DFT results

Compound  Symmetry  System  Method  Remark  Result  lab value
delta′-strontium metasilicate  -  Al interstitial (Al_i)  r2SCAN, against HSE06's band edges  -  defect's deepest level, from the nearer band edge 2.70 eV  -
Mo4Na4O16U  I4_1/a, No. 88  -  DFT-r2SCAN  may include the filling of a band  voltage for the loosest Na atom 3.53 V; binding energy of the loosest Na atom 3.53 eV  -
As3Rh4Sr  Pnma, No. 62  -  DFT-r2SCAN  -  shear modulus 51 GPa; Young's modulus 133 GPa  -
ε-Cu3Sn  Pmmn, No. 59  -  DFT-r2SCAN  -  elongation of the equilibrium shape 1.12; flatness of the equilibrium shape 1.03; share of the equilibrium shape on its main form of face 27 %; mean surface energy of the equilibrium shape 1.003 J/m²; formation energy of a 5 nm particle 0.144 eV per atom; sphericity of the equilibrium shape 0.94  -
(110)-oriented AuReTa6 surface  Pm-3, No. 200  -  r2SCAN+rVV10  -  surface energy 3.5 J/m²  -
(102)-oriented BrK2N3 surface  P4/mbm, No. 127  -  DFT-r2SCAN  -  adsorption energy of whole H2 in r2SCAN -0.08 eV  -
ordered chalcopyrite zinc tin diphosphide  -  no spin  DFT-r2SCAN  -  density 4.52 g/cm³; cohesive energy 3.15 eV/atom  ZnSnP2 (chalcopyrite, I-42d): density 4.53 g/cm³ (from lattice constants)
Br4Cs6S  R-3c, No. 167  -  r2SCAN+rVV10  -  formation energy -1.8 eV per atom  -
FeGe2Hf  Pbam, No. 55  -  DFT-r2SCAN  -  formation energy -0.4 eV per atom  -
Zr3BSe3  P21/m  (001) surface  DFT-r2SCAN  -  surface energy 0.3 J/m²  -
inverse spinel Zn2SnO4  Imma  -  DFT-HSE06  -  calculated band gap 2.8 eV  -
Ga8Gd7LuO24  Cm, No. 8  -  DFT-HSE06  -  calculated band gap 5.7 eV  -
Ba2HfS4  I4/mmm, No. 139  -  r2SCANh  -  calculated least direct gap 1.88 eV; density 5.00 g/cm³; energy above competing phases -3 meV/atom  -
Ag2ZnIn2S5  Cm  (312) surface  r2SCAN+rVV10  -  surface energy 0.6 J/m²  -
Mg2GaAsN4  Pmn21  -  a calculation of effective masses (r2SCAN on HSE06's structure, without spin-orbit coupling)  -  density-of-states mass of the electrons 0.25 mₑ; density-of-states mass of the holes 5.54 mₑ; mean hole mass 1.85 mₑ; electrons' least distance to the next band, among the states near their edge 1.70 eV; electron mass in the lightest direction 0.19 mₑ; electron mass in the heaviest direction 0.30 mₑ  -
Ba3FeNb2O9  P-3m1  (0001) surface  DFT-r2SCAN  -  surface energy 0.9 J/m²  -
Cd7Si8SbAs4P12  P1  -  r2SCANh  -  density 4.26 g/cm³; energy above competing phases 73 meV/atom  -
InSb2Se  P-1  -  r2SCAN+rVV10  -  volume 33 Å³ per atom  -
Lu2O3  Ia-3  -  DFT-r2SCAN  -  density 9.51 g/cm³; energy above competing phases -601 meV/atom; cohesive energy 7.30 eV/atom  density 9.42 g/cm³ (bcc)
Cu2GeS3TeZn  Cm, No. 8  substitutional Nb on the Cu site (NbCu)  the study of a defect (r2SCAN, against HSE06's band edges)  -  defect's formation energy in mid-gap, under the growth that favours it 3.45 eV  -
(10-10)-oriented NiAs-type rhodium monotelluride surface  -  -  r2SCAN+rVV10  -  work function 4.8 eV  -
BeF48P16Pd3  F-43m, No. 216  -  DFT-r2SCAN  the magnetic order is undecided  largest atomic moment 0.05 μB; magnetisation 0.02 T; size of the spin polarisation at Fermi level 100 %  -
BaMg2S3  Immm, No. 71  -  DFT-r2SCAN  -  density 3.38 g/cm³; energy above competing phases 22 meV/atom; cohesive energy 4.28 eV/atom  -
(10-1)-oriented O5Sc6 surface  C2/m, No. 12  -  r2SCAN+rVV10  -  surface energy 1.3 J/m²  -
Ge4Hf2Ti3  P2_1/c, No. 14  -  DFT-r2SCAN  -  density 8.70 g/cm³; energy above competing phases -57 meV/atom; cohesive energy 5.53 eV/atom; states at Fermi level 0.60 per eV per atom  -
Ca3P3Pd2  Cmcm, No. 63  -  DFT-r2SCAN  -  magnetic moment 0.0 μB per atom  -
CaNdTe2  P4/nmm, No. 129  -  r2SCAN+rVV10  -  volume 32 Å³ per atom  -
KO9U3  P6/mmm, No. 191  -  DFT-r2SCAN  -  density 6.38 g/cm³; energy above competing phases 38 meV/atom; cohesive energy 6.51 eV/atom; states at Fermi level 0.95 per eV per atom  -
BaN2Ti  P4/nmm, No. 129  -  the study of doping limits (r2SCAN, against HSE06's band edges)  -  n-type doping limit below the conduction-band bottom -1.03 eV; p-type doping limit above the valence-band top 0.40 eV; lower doping limit -1.03 eV  -
(0001)-oriented Ga3IrTi2 surface  P6_3/mmc, No. 194  -  DFT-r2SCAN  -  surface energy 1.4 J/m²  -
EuMoO4  I41/a  -  DFT-HSE06  -  calculated least direct gap 1.55 eV; density 5.88 g/cm³; energy above competing phases -94 meV/atom  -
NbBe  Pm-3m  (210) surface  r2SCAN+rVV10  -  surface energy 2.6 J/m²  -